Formula; Space group; Case; Method; Fraction of the scattering of heat-carrying phonons arising from four-phonon (4ph) processes at 300 K in a Boltzmann transport calculation with a machine learning interatomic potential (MLIP) [%]; Λ at κ_cum/κL = 0.5 (MLP-based phonon BTE, 300 K) [nm]; Phonon thermal conductivity along a at 300 K from the BTE with MLIP force constants [W/(m·K)]; Phononic thermal conductivity κph parallel to the crystallographic b axis at 300 K from the BTE with a machine learning potential (MLP) [W/(m·K)]; κph ∥ c (300 K, BTE, ML potential) [W/(m·K)]
Hg2MgTe3; Cc; temperature: 300; Boltzmann equation in PET-MAD, on a structure that the potential relaxed and DFT didn't; 30.7; 62.0; 0.81; 0.54; 0.96